Computed values

formula, space group, theory, result
scheelite CaWO4, -, DFT-r2SCAN, field gradient Vzz (Ca) -1.27 ×10²¹ V/m²; field gradient's asymmetry (Ca) 0.00; quadrupole coupling size (Ca) 1.25 MHz; highest NQR line (Ca) 0.268 MHz; field gradient Vzz (W) 15.6 ×10²¹ V/m²; field gradient's asymmetry (W) 0.00
TlHgAs3S6, "P21/c, monoclinic", r2SCAN shifted to the HSE06 gap, refractive index at long wavelengths 2.56; electronic permittivity 6.53; refractive index at 589 nm 2.77; birefringence at long wavelengths 0.246; birefringence at 589 nm 0.288; onset of direct absorption at 1 per μm 2.58 eV
KCu2IBr2, P21/m, r2SCAN+rVV10, quadrupole coupling size (Cu) 10.3 MHz; highest NQR line (Cu) 5.46 MHz; field gradient Vzz (I) 31.9 ×10²¹ V/m²; field gradient's asymmetry (I) 0.27; quadrupole coupling size (I) 531 MHz; highest NQR line (I) 157 MHz
Na2MgGeSe4, "I-42m, tetragonal", r2SCAN shifted to the HSE06 gap, refractive index at long wavelengths 2.34; electronic permittivity 5.48; refractive index at 589 nm 2.48; birefringence at long wavelengths 0.128; birefringence at 589 nm 0.151; onset of direct absorption at 1 per μm 3.36 eV
AgCuIn10S16, P-4m2, r2SCAN shifted to the HSE06 gap, refractive index at long wavelengths 2.59; electronic permittivity 6.71; refractive index at 589 nm 2.79; birefringence at long wavelengths 0.000; birefringence at 589 nm 0.001; onset of direct absorption at 1 per μm 2.16 eV
Tl2TiBr6, "Fm-3m, cubic", r2SCAN+rVV10, formation energy -1.21 eV per atom
Y2Rh2Sb, Immm, DFT-r2SCAN, mean Bader basin volume (Y) 15.5 Å³; mean Bader basin volume (Rh) 23.7 Å³; mean Bader basin volume (Sb) 27.0 Å³
ScCuSi, "P-62m, hexagonal", DFT-r2SCAN, unscreened plasma energy of free electrons 2.18 eV; least unscreened plasma energy over polarisations 1.79 eV; lowest plasmon 16.79 eV; sunlight absorbed by an opaque piece 49 %; daylight through a 10 nm film 24 %; width of hyperbolic range 0.00 eV
Cu7As, "Pmmn, orthorhombic", r2SCAN+rVV10, colour CIELAB (L*) 86; colour CIELAB (a*) 0.00; colour CIELAB (b*) 9; colour CIELAB (C*) 9
BaCeAgTe2Se, Cmcm, r2SCAN+rVV10, "band centre from the valence band top (filled shells, Ce 4f) -0.17 eV; electrons per atom (filled shells, Te 5s) 1.8; band centre from the valence band top (filled shells, Te 5s) -10.82 eV; electrons per atom (filled shells, Te 5p) 4.9; band centre from the valence band top (filled shells, Te 5p) -2.30 eV; electrons per atom (filled shells, Se 4p) 4.9"
Tl3Ce3NpSe8, "R-3m, rhombohedral", r2SCAN+rVV10, volume 32.5 Å³ per atom
ZrCrPt6, P4/mmm, DFT-r2SCAN, states at the Fermi level per eV per atom of its element (Zr 4d) 0.27; states at the Fermi level per eV per atom of its element (Cr 3d) 1.45; states at the Fermi level per eV per atom of its element (Pt 5d) 0.80
BaCu5P3, "Cmcm, orthorhombic", DFT-r2SCAN, unscreened plasma energy of free electrons 3.38 eV; least unscreened plasma energy over polarisations 2.17 eV; lowest plasmon 13.94 eV; sunlight absorbed by an opaque piece 54 %; daylight through a 10 nm film 37 %; width of hyperbolic range 0.00 eV
NaCuIn2Se4, "I-4, tetragonal", r2SCAN+rVV10, "band centre from the valence band top (filled shells, Se 4p) -2.79 eV"
CuSH, "P21, monoclinic", r2SCAN+rVV10, field gradient Vzz (Cu) 7.91 ×10²¹ V/m²; field gradient's asymmetry (Cu) 0.16; quadrupole coupling size (Cu) 42.1 MHz; highest NQR line (Cu) 21.1 MHz; field gradient Vzz (H) 1.93 ×10²¹ V/m²; field gradient's asymmetry (H) 0.04
Cu3Co3Te2O16, "P1, triclinic", r2SCAN+U, "electrons per atom (filled shells, Cu 3d) 8.9; band centre from the valence band top (filled shells, Cu 3d) -3.85 eV; electrons per atom (filled shells, Co 3d) 7.1; band centre from the valence band top (filled shells, Co 3d) -2.52 eV; electrons per atom (filled shells, Te 5s) 0.7; band centre from the valence band top (filled shells, Te 5s) -10.31 eV"
Ba2NiCuAs2, "P-6m2, hexagonal", DFT-r2SCAN, field gradient Vzz (Ba) -9.93 ×10²¹ V/m²; field gradient's asymmetry (Ba) 0.00; quadrupole coupling size (Ba) 56.7 MHz; highest NQR line (Ba) 28.3 MHz; field gradient Vzz (Cu) 9.16 ×10²¹ V/m²; field gradient's asymmetry (Cu) 0.00
Sc3ZrPt4, I4/mmm, DFT-r2SCAN, daylight through a 10 nm film 54 %; width of hyperbolic range 0.00 eV; mean interband ε2 from 800 to 2500 nm 13
LaTiO2N, P21, DFT-r2SCAN, mean electron effective mass 0.99 electron masses
Y2HfN3, "I4/mmm, tetragonal", DFT-r2SCAN, bulk modulus 197 GPa
BaCdIn2Cl6, "R-3, rhombohedral", DFT-HSE06, calculated band gap 3.88 eV
TlCaO2Br, "P21/m, monoclinic", DFT-r2SCAN, distance to the next valence band 0.00 eV
Zr2MnPt, "P4/mmm, tetragonal", DFT-r2SCAN, states at the Fermi level per eV per atom of its element (Zr 4d) 0.74; states at the Fermi level per eV per atom of its element (Mn 3d) 0.57; states at the Fermi level per eV per atom of its element (Pt 5d) 0.22
MgCu2Ga3, "Immm, orthorhombic", DFT-r2SCAN, absorption of a small sphere in water (400 to 700 nm) 9.3 μm²/μm³; absorption of a small sphere in water (700 to 1350 nm) 2.6 μm²/μm³